DFT results

| formula | symmetry | system | method | cell volume per atom [Å^3/atom] |
|---|---|---|---|---|
| Hf3Zn2In | P4/mmm | -0.5% uniaxial strain along [001] | DFT-r2SCAN | 18.9 |